{"compound": "Sr8PtSi2O14", "space_group": "C2, monoclinic", "system": "Sr(Pt) defect", "method": "r²SCAN with HSE06 band edges", "remark": "further charges may be stable", "PL band width W(300 K) for electron capture by the -1 state [eV]": 0.71}
{"compound": "MgAu2F8", "space_group": "P21/c, monoclinic", "system": "O(F) defect, Wyck. 4e, frac. coords [0.07, 0.1, 0.19]", "method": "r²SCAN with HSE06 band edges", "PL band width W(300 K) for hole capture by the -1 state [eV]": 0.47}